Simulation summary

* α-quartz silicon(IV) oxide, H(i) defect, charge -1: r2SCAN (remark: such values missed their lab check) O 1s binding energy shift from the defect-free crystal in the initial-state approximation, for one atom 2.2 Å from the defect centre (lower value of 2 site types at this distance) -1.97 eV, O 1s BE(defective) − BE(pristine), initial state only, single atom, higher-valued of 2 kinds of site at 2.2 Å from the defect centre -1.80 eV, initial-state O 1s core-level shift ΔE_B with respect to the perfect crystal for the atom at 2.3 Å from the defect centre -1.77 eV, initial-state contribution to the O 1s XPS binding-energy shift from the pristine crystal, averaged over 2 atoms 2.5 Å from the defect centre -0.96 eV, initial-state O 1s core-level shift ΔE_B with respect to the perfect crystal for the atom at 2.7 Å from the defect centre -0.74 eV, initial-state O 1s core-level shift ΔE_B with respect to the perfect crystal for the atom at 2.9 Å from the defect centre -0.72 eV
* bare (110) face of Mo, one impact of a neutral 25 eV Ar atom, incident along the normal, on a line that passes 0.87 Å from Mo at the top and 0.84 Å from Mo 2.1 Å below the top, slab at 0 K, depths below the host's highest atom, negative above it: r²SCAN molecular dynamics (remark: one trajectory, not a mean) projectile kinetic energy E_k at time 1.2 fs 25.03 eV, projectile kinetic energy E_k at time 7.1 fs 25.00 eV, projectile kinetic energy E_k at time 13 fs 24.80 eV, projectile kinetic energy E_k at time 19 fs 23.77 eV, projectile kinetic energy E_k at time 25.3 fs 16.90 eV, projectile kinetic energy E_k at time 30 fs 7.44 eV
* decomposition of surface-bound CH2CHCH2 to surface-bound CH2CHCH and hydrogen adatom on Rh(111): rev-vdW-DF2 (remark: this method missed its lab check) forward barrier E_a,fwd, referenced to the adsorbed reactant 0.53 eV
* NiSi in Pnma, randomly placed interstitial C atoms, 3.1 per 100 lattice sites, begun on the site that a DFT search chose: PBEsol (remark: the interstitials may not be on their most stable site) density 6.01 g/cm3, volume dilatation referred to a perfect lattice of as many sites (uncertain by no less than 0.5 percentage points) 2.2 %
* bare W(110) slab, HfCl4 adsorbed on a full inhibitor layer of pentanenitrile (bound by BuCN → C5H8N* + ½ H2; 2.7 per nm²), 1.48 nm² cell, gas at 10 Pa: transition-state theory on optB88-vdW//r²SCAN+rVV10 (remark: not checked against measurements; it binds more strongly between the inhibitors; rates may be too high at low temperature; with estimated vibrations) log10 of the equilibrium fractional coverage of the molecular (non-dissociated) precursor state at 250 °C, ignoring its reactions -7.4
* an adlayer of CH3 on Pt(111), 1.29 nm² cell: optB88-vdW//rev-vdW-DF2 (remark: at best metastable in rev-vdW-DF2; a forced packing, past saturation) mean adsorption energy per adsorbate at 11.7 per nm² (negative values mean binding) -1.42 eV
* amorphous In-Ga-Zn oxide (In:Ga:Zn = 2:3:1), Zn atom (bonded to 4 O; 3.99 Å from the defect) at interstitial H (charge +1; as a hydroxyl; nearest metals In at 2.7 Å, In at 2.8 Å, In at 2.9 Å, In at 2.9 Å and In at 3.0 Å): HSE06 on r²SCAN geometries (remark: such values missed their lab check; a learned potential made the glass) ⁶⁷Zn quadrupolar coupling constant C_Q 29.4 MHz
* elemental ruthenium (Ru) in P6_3/mmc: RPBE on rescaled r²SCAN geometries (remark: not checked against measurements) bulk Sharvin conductance per unit area in the [2-1-10] direction at 300 K 1.43 ×10¹⁵ S/m²
* stepped 4H-SiC(0001) surface with bilayer steps, H-terminated except at the reaction site, reaction SiCl2(g) → SiCl2* (addition to dangling bonds; the Si atom bridges the two sites) at two neighbouring atoms of a step's edge (bare C and bare C), 2.62 nm² cell: rev-vdW-DF2//r²SCAN+rVV10 (remark: not checked against measurements; one of the step's bonds has already formed; other bonds change too) reactant adsorption energy (negative if bound) -2.32 eV
* BuPO3H2 adsorbed on Si(100)-(2×1), with one H on each dimer atom, coverage 0.42 per nm², intact: r²SCAN+rVV10 shortest adsorbate-surface H···H contact (non-bonded) 1.70 Å, maximum change in P–O bond length upon adsorption -0.014 Å
* surface dissociation step Ti(NH3)Cl4* + * → Ti(NH2)Cl4* + H* on N/Ti-terminated TiN(100): RPBE//rev-vdW-DF2 (remark: a much lower path may exist) forward barrier E_a,fwd, referenced to the adsorbed reactant 1.80 eV
* the aqueous cleavage of the Al-Sb bond of Al(OH)2(H2O)-SbH2 (a cluster model of AlSb) by HBr, 3 further explicit waters, etchant at 1 mol/L, its parts already together, a path on which the metal first binds the new group: PBE0-D3(BJ)/SMD//B3LYP-D4 (remark: this method missed its lab check; includes the metal's uptake of water; the metal may hold too few waters) relative Gibbs energy of the post-reaction complex (25 °C, separated reactants as zero) -67.8 kJ/mol
* a-In–Ga–Zn–O with cation ratio In:Ga:Zn = 3:1:2, O atom (bonded to 3 In; 2.10 Å from the defect) at an O vacancy (charge +2; the missing O was bonded to 3 In and 1 Zn; nearest metals In at 2.4 Å, In at 2.4 Å, In at 2.4 Å, Zn at 2.9 Å and In at 3.2 Å): LAK on r²SCAN geometries (remark: such values missed their lab check; a learned potential made the glass) ¹⁷O QCC (C_Q) 3.62 MHz
* interstitial H near the interface of amorphous Al2O3 on amorphous InGaZn4O7, 1.5 Å into the amorphous Al2O3 from interface 2, bonded to 1 O at charge +1, bonded to 2 In at charge -1, Fermi level at the VBM of amorphous InGaZn4O7, against H2 molecules: HISS (remark: one site in one model; not checked against measurements) formation energy of the defect with charge q = +1 -3.30 eV
* a-InGaZnO4 obtained at a quenching rate of 3 K ps⁻¹, Ga atom (bonded to 4 O; 3.65 Å from the defect) at an O vacancy (charge 0; the missing O was bonded to 1 In and 2 Ga; nearest metals Ga at 1.5 Å, Ga at 1.7 Å, In at 2.4 Å, In at 3.2 Å and Ga at 3.6 Å): r2SCAN (remark: not checked against measurements; a learned potential made the glass; with the core hole its sign may differ) Ga 1s binding energy shift in the initial-state approximation, relative to the Ga mean in the pristine film -0.09 eV, initial-state Ga 1s core-level binding energy shift relative to the same atom in the defect-free structure -0.08 eV
* gaseous [MoI4]2: PBE0-D3(BJ) (remark: a ground state's spin is unsure) energy of the broken-symmetry singlet relative to the quintet 0.9 kJ/mol
* Ti(OMe)4 adsorbed on hydroxylated monoclinic HfO2(-111), with 2.3 terminal OH and 2.3 bridging OH per nm², coverage 0.76 per nm², intact: r²SCAN+rVV10 (remark: not checked against measurements; counts from the monomer, though the vapour can be largely dimers; a bond of the surface opens) ΔE_ads (negative means binding) -3.87 eV
* In,Nb-codoped polar orthorhombic Hf0.5Zr0.5O2 (Pca2₁) with 12.5% In and 12.5% Nb on the cation sites, stress-free, one quasi-random Hf12Zr12In4Nb4O64 cell, lowest unconstrained path found for polarization reversal in 32 formula units: LDA (remark: not checked against measurements) energy barrier for polarization reversal 40.6 meV per formula unit
* the gas-phase dissociative electron attachment e⁻ + TMDSO → CH3SiH(O)CH3 + SiHMe2⁻, parent molecule: 1,1,3,3-tetramethyldisiloxane: r²SCAN-D4//ωB97X-D3(BJ) (remark: not checked against measurements) thermochemical threshold at 0 K 4.66 eV
* gaseous SnCl⁻, triplet, anion of: tin monochloride: PBE0-D3(BJ)//ωB97X-D3(BJ) (remark: the singlet is spin-contaminated, so the true gap is probably about twice this) ΔE(triplet → singlet) excluding zero-point energy 0.23 eV
* the gas-phase dissociation Mo(PhEt)⁺ → Mo⁺ + PhEt, PhEt: ethylbenzene: ωB97M-V//ωB97X-D3(BJ) (remark: not checked against measurements) dissociation energy (T = 0 K) 2.38 eV
* o-ZrO2:Ce (Pca2₁, 12.5% of cations) with the dopants filling successive neighbouring cation planes stacked along [010], stress-free, Zr28Ce4O64 cell, uniform polarization reversal with oxygen crossing the cation planes, through Pbcm: r2SCAN (remark: the same calculation in r2SCAN+rVV10 missed its lab check; real films switch at far lower fields) intrinsic coercive field from the maximum slope of the switching path, forward 13.4 MV/cm, E_c,int from the path's maximum slope, backward direction 13.4 MV/cm
* the first intermediate in the aqueous cleavage of the Si-Ge bond of SiH2(OH)-Ge(GeH3)3 (a cluster model of SiGe) by OH⁻, 3 further explicit waters, etchant at 1 mol/L, associative path; at this point: adduct: B3LYP-D4/C-PCM silicon–germanium separation along the bond to the leaving group 2.442 Å
* aqueous-phase reaction between HF and SiH(GeH3)3 forming SiHF(GeH3)2 and GeH4, undissociated molecules at 1 mol/L in pure water, no explicit solvent: DLPNO-CCSD(T)/CBS//B3LYP-D4 plus ωB97M-V/SMD solvation (remark: checked against only a few measurements; the continuum hydrates HF too weakly) ΔG of reaction (25 °C) -75.9 kJ/mol
* CHCHCHCHC* → CCHCHCHC* + H* on the Al-terminated θ-CuAl2(001) surface: harmonic transition-state theory on r²SCAN+rVV10//rev-vdW-DF2 (remark: the same calculation in rev-vdW-DF2 missed its lab check on barriers) lg(k_fwd/s⁻¹) at 200 °C 4.3, lg(k_fwd/s⁻¹) at 300 °C 6.0, lg(k_fwd/s⁻¹) at 400 °C 7.1, log10 k_b (s⁻¹ per site, unit coverages) at 300 °C 6.4
* CH adsorbed on Ni-terminated δ-Ni2Si(100) (axes b < a < c), 1.05 nm² cell: rev-vdW-DF2 (remark: not checked against measurements; the surface itself rearranges; at best metastable in rev-vdW-DF2) mean reaction energy per adsorbate for forming the adlayer from CH4(g) and H2(g), at 9.6 nm⁻² 2.06 eV
* InAs (F-43m) with S on 3.12% of the As sites (5.6×10²⁰ cm⁻³), periodic array of neutral dopants, at the undoped r2SCAN+rVV10 lattice, no spin-orbit coupling: r2SCAN (remark: not checked against measurements; the sampled k-points may miss some valleys) electron Fermi energy (E_F − E_c) with the donors replaced by host atoms and their electrons compensated by jellium 1.312 eV
* decomposition of surface-bound CH3CH2CH2CH2 to surface-bound CH3CH2CHCH2 and hydrogen adatom on Ir(111): RPBE//rev-vdW-DF2 forward barrier E_a,fwd, referenced to the adsorbed reactant 0.58 eV
* copper (Cu) in Fm-3m, substitutional Ag (Cu site) at the 1/2⟨110⟩ dislocation of edge character, Burgers vector 1/2⟨110⟩, line along ⟨112⟩, glide plane (111), one defect per 8.7 Å of line: PBEsol nearest-neighbor distance of Ag in the bulk 2.58 Å, Löwdin atomic charge on Ag (bulk) 0.21 e
* cyclo[CH(SiCl)CHCHCHCH] adsorbed on Si-terminated CoSi2(111): rev-vdW-DF2 net Bader charge of the adsorbate -0.85 e, change in work function due to adsorption of one adsorbate per 1.12 nm² -0.45 eV, largest harmonic frequency of the adsorbed species 3103 cm-1
* gas-phase reaction SnCl(NH2)3 → SnCl(NH2)2 + NH2: ωB97M(2)//PBE0-D3(BJ) (remark: not checked against measurements) reaction enthalpy for bond cleavage at 298 K 313.4 kJ/mol
* hydroxylated m-ZrO2(001) (7.5 bridging OH nm⁻²), reaction O-H* + Zr(NMe2)4 → O-Zr(NMe2)3* + HNMe2 (first ligand exchange), 1.07 nm² cell: r²SCAN+rVV10 (remark: this method missed its lab check on barriers; no saddle was found; the barrier from the intact adsorbed state is unknown) E_a (relative to the path's starting point) 0.00 eV